Computed values

ωB97M-V//r2SCAN+rVV10 run on α-cristobalite SiO2(101) with 4.9 single silanols per nm², reaction O-Mo(NtBu)2(NMe2)* → O-Mo(NtBu)(NMe2)(NH)* + Me2C=CH2 (alkene elimination; following O-H* + Mo(NtBu)2(NMe2)2 → O-Mo(NtBu)2(NMe2)* + HNMe2; the grafted Mo is bonded to one O of the surface), 1.63 nm² cell (remark: not checked against measurements; a lower path may exist; the path ends above the lowest product, and the step's own rise may be far lower) finished: overall energy barrier including desorption (largest rise from any state to a later one) = 2.39 eV
BEEF-vdW on rescaled rev-vdW-DF2 geometries run on out-diffusion of boron at the (10-10) face of ruthenium, 1.4 B nm⁻², initial state: lowest-energy site 2.15–4.3 Å deep, final state: lowest-energy site ≤ 2.15 Å deep (remark: not checked against measurements) finished: effective barrier for the overall process, ZPE not included = 1.86 eV
BEEF-vdW on rescaled rev-vdW-DF2 geometries run on inward transport of fluorine atoms at the (110)-oriented rhodium surface, 1.6 F/nm², most stable surface site → most stable subsurface site within the top 2.15 Å (remark: not checked against measurements; the saddle leads to a state with a displaced host atom) finished: effective barrier for the overall process, ZPE not included = 4.35 eV
BEEF-vdW on rescaled rev-vdW-DF2 geometries run on outward diffusion of N at the ferromagnetic Ni(111) surface, the most weakly bound atom of an adsorbed layer of 4.2 N atoms/nm² (2 per cell), with the others left on the surface, from its most stable site up to 2.15 Å deep to that on the surface (remark: not checked against measurements; the saddle leads to a state with another adatom moved) finished: effective barrier for the overall process, ZPE not included = 0.44 eV
RPBE//r2SCAN+rVV10 run on hydroxylated monoclinic HfO2(-111), with 2.3 terminal OH and 2.3 bridging OH per nm², reaction O-H* + V(NMe2)4 → O-V(NMe2)3* + HNMe2 (first ligand exchange), 1.31 nm² cell (remark: r2SCAN+rVV10 missed its lab check on barriers; a lower path may exist; the path ends above the lowest product, and the step's own rise may be far lower) finished: overall energy barrier including desorption (largest rise from any state to a later one) = 1.47 eV
ωB97M-V//r2SCAN+rVV10 run on HfF4 (100), ligand transfer F* + HBr → Br* + HF, which hands Br to a top Hf atom (originally bonded to 6 F), 1.52 nm² surface cell (remark: r2SCAN+rVV10 missed its lab check on barriers; a lower path may exist; a more strongly bound state lies off this path) finished: overall barrier including desorption (largest rise from any state to a later one) = 0.87 eV
rev-vdW-DF2//r2SCAN+rVV10 run on hydroxylated α-Al2O3(0001), with 15.3 bridging OH per nm², reaction O-H* + TiCl4 → O-TiCl3* + HCl (first ligand exchange), 1.37 nm² cell (remark: r2SCAN+rVV10 missed its lab check on barriers; the path ends above the lowest product, and the step's own rise may be far lower) finished: overall energy barrier including desorption (largest rise from any state to a later one) = 1.11 eV
rev-vdW-DF2//r2SCAN+rVV10 run on amorphous GaF3, ligand transfer F* + SiCl2(CH3)2 → Cl* + SiFCl(CH3)2, which hands Cl to a top Ga atom (originally bonded to 5 F), 1.39 nm² cell (remark: r2SCAN+rVV10 missed its lab check on barriers; a more strongly bound state lies off this path; one site of one small amorphous model) finished: overall barrier including desorption (largest rise from any state to a later one) = 0.30 eV